{"compound": "polar dissociation of an isolated W(CF3)F5 molecule to WF5⁻ and CF3⁺ by electron impact", "method": "r2SCAN-D4//ωB97X-D3(BJ)", "remark": "not checked against measurements", "thermochemical threshold energy at 0 K [eV]": 8.97}
{"compound": "Ta2AlC", "space_group": "P63/mmc", "system": "Cu migration by the interstitial mechanism", "method": "DFT (r2SCAN)", "magnetic moment of Cu (at the transition state) [μB]": 0.0, "relaxation volume (at the transition state) [Å³]": 9.4, "shortest Cu-Al distance (at the transition state) [Å]": 2.21, "shortest Cu-Ta distance (at the transition state) [Å]": 2.54}
{"compound": "Cu", "space_group": "Fm-3m", "system": "Mg-F pair (Mg on Cu's site and F on Cu's site), 108-site supercell, 4.04 Å apart, on lattice sites 3.57 Å apart, sharing no host neighbours", "method": "DFT (r2SCAN)", "change in the relaxation volume on pairing [Å³]": 0.8, "largest displacement of a host atom [Å]": 0.07, "Bader charge of Mg [e]": 1.53, "shortest Mg-Cu distance [Å]": 2.57, "displacement of Mg off the lattice site [Å]": 0.01, "Bader charge of F [e]": -0.75}
{"compound": "LuCuSi", "space_group": "P63/mmc", "system": "structure optimized with r2SCAN", "method": "hybrid DFT (HSE06)", "mean Fermi velocity [×10⁵ m/s]": 6.34}
{"compound": "pristine Ru(0001)", "system": "reaction Hthd → thd* + H* (by O-H scission; Hthd = 2,2,6,6-tetramethyl-3,5-heptanedione (enol)), lateral cell area 1.57 nm², under 10 Pa of gas", "method": "transition-state theory on r2SCAN+rVV10", "remark": "this method missed its lab check on sticking probabilities; with estimated vibrations", "log10 of the prefactor of the reaction from the adsorbed state in s⁻¹ (250 °C)": 13.6, "log10 of the rate constant of the reaction from the adsorbed state in s⁻¹ (250 °C)": 7.5}
{"compound": "CH3CH2CH2CH3/NbSi2(10-12) (Si-terminated)", "method": "rev-vdW-DF2", "zero-point energy change on adsorption [eV]": 0, "net Bader charge on the adsorbate [e]": -0.06, "work function change on adsorption (one adsorbate per 1.53 nm²) [eV]": -0.10, "highest harmonic wavenumber of the adsorbate [cm-1]": 2996}
{"compound": "*SiHCl → *SiH + *Cl on t-WSi2(112) (tetragonal phase, Si-terminated)", "method": "harmonic transition-state theory on r2SCAN+rVV10//rev-vdW-DF2", "remark": "the same calculation in rev-vdW-DF2 missed its lab check on barriers", "log10 of the forward rate constant in s⁻¹ (200 °C)": 9.3, "log10 of the forward rate constant in s⁻¹ (300 °C)": 9.8, "log10 of the forward rate constant in s⁻¹ (400 °C)": 10.2}
{"compound": "low quartz (SiO2)", "system": "C_Si–Mg_Si, charge -1, spin 1/2, about C1 symmetry, nucleus: Si with 4 O at 1.60 to 1.66 Å, 1.66 Å from the atom with the most spin", "method": "r2SCAN on HSE06 geometries", "remark": "the isotropic part lacks core polarization", "isotropic ²⁹Si hyperfine coupling a [MHz]": 40.1, "axial ²⁹Si hyperfine coupling b (A∥ = a + 2b) [MHz]": -0.62}
{"compound": "SnBr3 + H channel of gas-phase SnHBr3 dissociation", "method": "B2GP-PLYP-D3(BJ)//ωB97X-D3(BJ)", "remark": "not checked against measurements", "bond dissociation energy at 0 K [eV]": 2.70}
{"compound": "aqueous cleavage of the Si-C bond of Si(OH)3-CH2SiH3 (a cluster model of SiC or SiCO) by F⁻ with NH4⁺", "system": "reactants plus 3 explicit H2O, preformed etchant complex conc. 1 M, associative mechanism", "method": "ωB97M-V/SMD//B3LYP-D4", "remark": "this method missed its lab check", "gas-phase electronic part of the Gibbs energy barrier at 25 °C [kJ/mol]": 25.7, "continuum solvation part of the Gibbs energy barrier at 25 °C [kJ/mol]": 49.5, "zero-point part of the Gibbs energy barrier at 25 °C [kJ/mol]": 5.6, "thermal enthalpy part of the Gibbs energy barrier at 25 °C [kJ/mol]": -1.8, "entropic (-TΔS) part of the Gibbs energy barrier at 25 °C [kJ/mol]": 58.0}
{"compound": "8-formula-unit anatase TiO2 cell containing 2 Lu_Ti and 1 oxygen vacancy (V_O)", "system": "lowest-energy arrangement identified, zero stress, space group P1, ideal anatase setting with a ≤ b, monodomain, clamped (constant-strain) response at 0 K", "method": "DFT (PBEsol)", "remark": "the same calculation in r2SCAN+rVV10 missed its lab check; the anatase cell is probably only metastable; the anatase cell is partly reconstructed", "mean static permittivity": 20.3, "static permittivity along a": 16.7, "static permittivity along b": 23.4, "static permittivity along c": 20.7}
{"compound": "an O vacancy holding one H in amorphous In-Zn oxide (In:Zn = 1:5)", "system": "charge +1, with H bonded to Zn at 1.66 Å, In at 1.89 Å, and 2.61 Å from the nearest O", "method": "DFT (r2SCAN)", "remark": "a learned potential made the glass; this method's wavenumbers just missed their lab check", "highest harmonic wavenumber of H [cm-1]": 1584, "Bader charge of H [e]": -0.44}
{"compound": "wurtzite AlN with Be on 16.7% of the cation sites and Sn on 16.7% of the cation sites", "system": "stress-free, one quasi-random Al32Be8Sn8N48 cell", "method": "DFT-LDA", "static permittivity perpendicular to c (at fixed strain)": 9.70, "static permittivity along c (at fixed strain)": 11.39}
{"compound": "the reaction CH3OH* → CH2OH* + H* on Ni/Si-terminated NiSi(010) (axes b < a < c)", "method": "r2SCAN+rVV10//rev-vdW-DF2", "remark": "the same calculation in rev-vdW-DF2 missed its lab check", "activation barrier from the adsorbed reactant [eV]": 1.33, "energy of the transition state relative to the gas-phase reactant [eV]": 0.27}
{"compound": "an adatom of F on free-standing monolayer 2H-MoS2", "method": "hybrid DFT (HSE06)", "remark": "not checked against measurements", "formation energy when neutral (from F2 gas) [eV]": -0.25}
{"compound": "solid-state Sn(C14H22N2)", "system": "molecular crystal, space group Cmcm, 2 formula units per primitive cell", "method": "PBE0-D4//rev-vdW-DF2", "remark": "the same calculation in rev-vdW-DF2 missed its lab check on differences between like compounds", "static sublimation energy (no vibrations) [kJ/mol]": 117.0, "sublimation enthalpy at 298 K [kJ/mol]": 114.1, "D4 dispersion part of the static sublimation energy [kJ/mol]": 121.4}
{"compound": "reduced-density amorphous InGaZnO4 (ρ = 5.24 g cm⁻³)", "system": "In atom (neighbours O at 2.01, 2.02, 2.11 and 2.12 Å; nearest metal Ga at 3.24 Å; 2.64 Å from the defect) at interstitial H (charge +1; as a hydroxyl; nearest metals Zn at 2.4 Å, In at 2.6 Å, In at 2.9 Å, In at 3.1 Å and Ga at 3.2 Å)", "method": "HSE06 on r2SCAN geometries", "remark": "such values missed their lab check, which had only other elements; a learned potential made the glass; the sign means little, as η is near 1", "quadrupole coupling C_Q of ¹¹⁵In [MHz]": 271, "field-gradient asymmetry η": 0.99}
{"compound": "Mo3Al", "space_group": "Pm-3n", "system": "hydrogen displaced off-center from the molybdenum lattice site", "method": "PBEsol + defect scattering theory", "remark": "not checked against measurements", "residual resistivity in the dilute limit [μΩ cm per at.%]": 48.0}
{"compound": "bare W(110)", "system": "Mo(CO)6 adsorbed on a full inhibitor layer of benzenethiol (bound by PhSH → C6H5* + S* + ½ H2; 2.0 per nm²), less one molecule per cell,, 1.48 nm² cell", "method": "optB88-vdW//r2SCAN+rVV10", "remark": "not checked against measurements", "molecular adsorption energy (negative if bound) [eV]": -0.67}
{"compound": "amorphous In-Ga-Zn-O (In:Ga:Zn = 1:1:2)", "system": "O atom (bonded to 1 In, 1 Ga and 1 Zn; 3.05 Å from the defect) at interstitial H (charge -1; as a hydroxyl; nearest metals In at 2.5 Å, In at 2.6 Å, Zn at 2.6 Å, Zn at 2.8 Å and In at 2.9 Å)", "method": "DFT (r2SCAN)", "remark": "such values missed their lab check; a learned potential made the glass; metals trap two of the electrons, and in HSE06 such forms are almost never as stable as charge +1", "quadrupole coupling C_Q of ¹⁷O [MHz]": 4.23, "field-gradient asymmetry η": 0.52}
{"compound": "contact between two (001) faces of CoSi in the B20 structure with 28.6 oxygen atoms per square nanometer in between", "system": "layers listed bottom to top, close-packed directions aligned", "method": "PBEsol + Landauer transport", "remark": "the same calculation in r2SCAN missed its lab check on sharp joins of pure metals; an idealized interface; may not be converged; sensitive to the cell, as the crystal has few channels; tunneling, so only an order of magnitude; its magnetic state is unsure; a lower structure may exist", "specific resistance of one spin channel alone (spin up) [fΩ m²]": 3510, "specific resistance of one spin channel alone (spin down) [fΩ m²]": 14200}
{"compound": "H2O_ads + O_ads → 2 OH_ads on the (0001) surface of cobalt", "method": "RPBE//rev-vdW-DF2", "remark": "not checked against measurements", "reaction energy (each species adsorbed separately) [eV]": -0.16}
{"compound": "rock-salt MgO", "system": "P_O, μ_tot(q = +1) = 2 μB, μ_tot(q = 0) = 1 μB", "method": "hybrid DFT (HSE06)", "remark": "the carrier changes its orbital on the way; from an extrapolated curve; such barriers missed their lab check, and real ones can be far lower", "classical capture barrier from the configuration-coordinate curves (hole capture at charge 0) [eV]": 0.36}
{"compound": "wurtzite ZnO doped with 16.7% Mg on the cation sites", "system": "cell and ions relaxed to zero stress, one Zn40Mg8O48 SQS cell, single ferroelectric domain", "method": "DFT-LDA", "remark": "not checked against measurements", "piezoelectric constant e33 [C/m²]": 1.37, "piezoelectric constant e31 [C/m²]": -0.68, "piezoelectric constant e15 [C/m²]": -0.52, "piezoelectric constant e31,f of a clamped film [C/m²]": -1.41}